* hexagonal Zr3Nb2MoN6 [P-6m2], neutral antisite Mo on the Zr sublattice (Mo_Zr) (site 2 of 2), 48-site supercell: r²SCAN+SOC D(E) averaged from about 0.4 eV below to about 0.4 eV above EF 0.397 states/eV per atom
* orthorhombic Ti3GaC [Cmmm]: HSE06 D(E) averaged from about 0.4 eV below to about 0.4 eV above EF 0.453 states/eV per atom
* orthorhombic BaIrP [Cmce]: r²SCAN+SOC D(E) averaged from about 0.4 eV below to about 0.4 eV above EF 0.412 states/eV per atom
* tetragonal Fe2CoPd9 [P4/mmm], Zn at the Co position (Zn_Co), substituted fraction x = 1/4: r²SCAN+rVV10 (remark: doubtful: the run may have ended in a false, metastable or unconverged electronic or spin state) D(E) averaged from about 0.4 eV below to about 0.4 eV above EF 0.750 states/eV per atom, spin polarization ratio near the Fermi energy -40.80 %
* ZrCo3B2 [R-3m], Ta substituting for Zr (site 1 of 2), 1 in 6: r²SCAN D(E) averaged from about 0.4 eV below to about 0.4 eV above EF 0.498 states/eV per atom
* trigonal ZrNiCuAl [P-3m1], neutral antisite Zr on the Cu sublattice (Zr_Cu), 32-site supercell: HSE06 D(E) averaged from about 0.4 eV below to about 0.4 eV above EF 0.417 states/eV per atom
* monoclinic Sc3Hf2ZrN6 [C2/m]: r²SCAN+SOC D(E) averaged from about 0.4 eV below to about 0.4 eV above EF 0.239 states/eV per atom
* CsCl-type RhIn: r²SCAN D(E) averaged from about 0.4 eV below to about 0.4 eV above EF 0.450 states/eV per atom